| Formula | Symmetry | Case | Method | Result | expt. |
|---|---|---|---|---|---|
| Fe | Fm-3m, #225 | no spin | GGA-PBEsol | lattice constant a 3.421 Å; density 9.263 g/cm³; mean distance to the nearest neighbour 2.419 Å | Fe (α (bcc), Im-3m): density = 7.86 g/cm³; Fe (γ (fcc), Fm-3m): a = 3.6 Å |
| Y2Co17C | C2/m | - | GGA-PBE | lattice constant a 9.422 Å; lattice constant b 8.416 Å; lattice constant c 6.260 Å; β of the conventional cell 98.70 ° | - |
| MoSe2Te2W | P3m1, #156 | at 1 GPa | PBE+D3(BJ) | lattice constant a 3.373 Å; lattice constant c 13.06 Å; density 8.938 g/cm³; mean distance to the nearest neighbour 2.596 Å; shortest distance from Mo to its first shell of neighbours 2.534 Å; longest distance from Mo to its first shell of neighbours 2.707 Å | - |
| 1T-FeCl2 | P-3m1 | -2% biaxial strain in the (0001) plane | rev-vdW-DF2 | lattice constant a 3.403 Å; lattice constant c 5.903 Å; density 3.555 g/cm³; mean distance to the nearest neighbour 2.435 Å; shortest distance from Cl to its first shell of neighbours 2.435 Å; longest distance from Cl to its first shell of neighbours 2.435 Å | unstrained FeCl2 (lawrencite, R-3m): density = 3.212 g/cm³ (X-ray) |